Calculated properties

* SrCa5Ge2O2 (I4/mmm): DFT-HSE06 harmonic average of the effective mass of holes over crystal directions 0.074 m_0
* GaMgTlCl6 (P312): DFT (LDA) harmonic average of the effective mass of holes over crystal directions 0.627 m_0
* TaLaSrBaO6 (Cm): optB88-vdW (remark: doubtful) harmonic average of the effective mass of holes over crystal directions 3.362 m_0
* CdSnO3 (R3c): optB86b-vdW harmonic average of the effective mass of holes over crystal directions 2.095 m_0